Task: estimate the r2SCAN+rVV10 with independent particles and HSE06's gap, at 589 nm result for InPaO4 [C2/c] (gap: HSE06, wavelength: 589, thickness: 500).
Answer: sub-direct-gap refractive index n(589 nm) 2.23 and double refraction at 589 nm (if that is longer than the direct-gap wavelength) 0.062

Q: What does r2SCAN+U with independent particles and HSE06's gap, at 589 nm give for K2FeAuF6 [Fm-3m, cubic] (gap: HSE06, wavelength: 589, thickness: 500)?
A: The sub-direct-gap refractive index n(589 nm) is 1.72 and the double refraction at 589 nm (if that is longer than the direct-gap wavelength) is 0.010.

Task: estimate the r2SCAN+rVV10 with independent particles and HSE06's gap, at 589 nm result for LiAlS2 [I-42d] (gap: HSE06, wavelength: 589, thickness: 500).
Answer: sub-direct-gap refractive index n(589 nm) 2.09 and double refraction at 589 nm (if that is longer than the direct-gap wavelength) 0.011

Q: What does r2SCAN+rVV10 with independent particles and HSE06's gap, at 589 nm give for Ba2ScVO6 [Fm-3m, cubic] (gap: HSE06, wavelength: 589, thickness: 500)?
A: The sub-direct-gap refractive index n(589 nm) is 2.51 and the double refraction at 589 nm (if that is longer than the direct-gap wavelength) is 0.000.